Calculated properties

[r²SCAN+rVV10] AcKS2Te4Th (#107): solar-weighted absorptance of a planar surface = 44 %, plasmonic figure of merit −ε′/ε″ at 1064 nm = 2.81, reflectance at 1064 nm = 71 %, visible light transmission (VLT) at 10 nm film thickness = 75 %, ΔR between polarizations at 1064 nm = 65 points, plasma frequency anisotropy ωp,mid/ωp,max along the principal axes = 1
[DFT-r2SCAN] InLi2Mg2 (#166): solar-weighted absorptance of a planar surface = 35 %, plasmonic figure of merit −ε′/ε″ at 300 nm = 2.44, reflectance at 300 nm = 78 %, visible light transmission (VLT) at 10 nm film thickness = 11 %, ΔR between polarizations at 300 nm = 9 points, plasma frequency anisotropy ωp,mid/ωp,max along the principal axes = 1